formula & symmetry & case & functional & result \\
\hline
Sr2CoCuP2 & P-6m2 & (11-20) surface, 7.8 Å film & r²SCAN & E_vac − E_CBM 2.77 eV \\
Y4Zn3Al & R-3m & magnesium incorporated on the zinc sublattice (MgZn) (site 2 of 2), dopant: Mg, 8.33% & r²SCAN & lattice constant a 5.077 Å; lattice constant c 24.88 Å; doped-site bond distance d_avg, averaged over the 8 nearest neighbours 3.205 Å; change in average atomic volume 1.024 % \\
TiCo4Pt & F-43m & neutral platinum vacancy defect (VPt), supercell size: 24 atoms & PBEsol+DMFT & largest persistent d-electron local moment in the paramagnet 0.698 μ_B; max. d-shell μ_inst 1.611 μ_B \\
LaRu2B2 & Fddd & (010) surface, 4.5 Å film & r²SCAN & E_vac − EF 3.47 eV \\
MoAl5 & C2/c & Sr substituting for Mo, 1 in 6 & r2SCAN+D3(BJ) & ΔE_sub 4.66 eV \\
Hf4InTe8 & R-3m & neutral In vacancy, 52-atom cell & r²SCAN & electronic DOS in a window of about ±0.4 eV centered on the Fermi energy 0.310 states/eV per atom \\
Ti3V2N4 & C2/m & (001) surface, 6.2 Å film & DFT-LDA & electronic DOS in a window of about ±0.2 eV centered on the Fermi energy 0.810 states/eV per atom \\
(100)-oriented NbNiGe surface & Pnma & 12.5 Å thick film & optB86b-vdW & electronic DOS in a window of about ±0.2 eV centered on the Fermi energy 0.864 states/eV per atom \\